First-principles data

Within r2SCAN, a Ga atom (bonded to 4 O; 2.97 Å from the defect) at an O vacancy holding two H (charge +2; as one H on metal and a hydroxyl; the missing O was bonded to 1 In, 1 Ga and 1 Zn; nearest metals Zn at 1.9 Å, Ga at 2.1 Å, In at 2.9 Å, Ga at 3.3 Å and Ga at 3.3 Å) in amorphous In-Ga-Zn oxide (In:Ga:Zn = 1:2:1) (remark: such values missed their lab check; a learned potential made the glass) is found to have a quadrupole coupling C_Q of ⁷¹Ga of 10.8 MHz and a field-gradient asymmetry η of 0.76.
Zr_Pd substitutional defect in amorphous Pd₈₀Si₂₀ (avg. over sites) was studied in PBEsol on r2SCAN geometries (remark: not checked against measurements; a learned potential made the glass; some hops differ from the host atom's; sites were chosen for an easy hop of the host's atom), where its binding energy to a neighbouring Pd vacancy (positive if they attract) equals 0.09 eV.
Within DD-PBE0 on HSE06 geometries, the Mn_{Ga}–Liᵢ complex in GaN (charge +1, spin 2, about C1 symmetry, nucleus: N with 1 Li at 1.93 Å, 3 Ga at 1.95 to 1.99 Å and 1 Mn at 2.13 Å, 2.13 Å from the atom with the most spin) is found to have an isotropic ¹⁴N hyperfine coupling a of 5.31 MHz, an axial ¹⁴N hyperfine coupling b (A∥ = a + 2b) of 0.66 MHz, a quadrupole coupling eQVzz/h of ¹⁴N of -0.88 MHz and a net spin on the atom (in its Voronoi cell) of 0.065 electrons.
GaAlAs2 (P-4m2) with Si on 3.12% of the As sites (6.8×10²⁰ cm⁻³) (ordered alloy, periodic array of neutral dopants, at the undoped r2SCAN lattice, no spin-orbit coupling) was studied in HSE06 on r2SCAN geometries (remark: not checked against measurements), where its Fermi level below the valence band edge (undoped host with as many holes in jellium) equals 0.200 eV.
gaseous Zr(OtBu)3 (name: tris(tert-butoxo)zirconium) was studied in binary-encounter-Bethe (BEB) theory on G0W0 levels//ωB97X-D3(BJ) (remark: not checked against measurements), where its electron-impact ionization rate coefficient (Maxwellian electrons, kT = 2 eV) equals 2e-15 m³/s, its electron-impact ionization rate coefficient (Maxwellian electrons, kT = 3 eV) equals 1.1e-14 m³/s, its electron-impact ionization rate coefficient (Maxwellian electrons, kT = 5 eV) equals 6.5e-14 m³/s and its electron-impact ionization rate coefficient (Maxwellian electrons, kT = 10 eV) equals 3.2e-13 m³/s.
tin diffusion in the Ir lattice was studied in PBEsol (remark: the same calculation in r2SCAN missed its lab check), where its activation energy including any defect formation equals 4.21 eV.
The reaction W-O + H2O → W-OH + H-O of one molecule with one W-O bond in a-WO₃ (single reaction site picked for a low TS: breaking bond 1.76 Å, first shell of attacked W 5 O, first shell of leaving O 2 W, angle at leaving atom 126°) was studied in transition-state theory on r2SCAN+rVV10 (remark: not checked against measurements; a learned potential made the glass; other bonds change too; its cells are open ones, with large voids; the search is unsure in glasses with a metal; no tunnelling or back reaction), where its log10 of the rate constant in s⁻¹ (once the molecule is beside the bond, 400 °C) equals 10.8, its log10 of the rate per bond in s⁻¹ (in equilibrium with the gas at 1 bar, 400 °C) equals 7.6, its log10 of the rate constant in s⁻¹ (once the molecule is beside the bond, 900 °C) equals 11.7 and its log10 of the rate per bond in s⁻¹ (in equilibrium with the gas at 1 bar, 900 °C) equals 6.4.
the gas-phase conversion of GeCl₄ to GeCl₃OOH via protonolysis by H₂O₂ with release of HCl was studied in ωB97M-V//ωB97X-D3(BJ), where its Eckart tunneling factor at the highest transition state (100 °C) equals 1.3, its Eckart tunneling factor at the highest transition state (200 °C) equals 1.2, its Eckart tunneling factor at the highest transition state (300 °C) equals 1.1 and its Eckart tunneling factor at the highest transition state (400 °C) equals 1.1.